| compound | space group | theory | remark | alloy formation enthalpy from the Pm-3m parent compounds BiCl3 and YCl3 [meV atom⁻¹] |
|---|---|---|---|---|
| YBi3Cl12 | Im-3m, cubic | DFT (PBE) | doubtful: it includes the strain energy of another functional's geometry | 9.563 |
| YBiCl6 | P4/mmm | PET-MAD-S 1.6 (machine-learned potential) | - | 4.035 |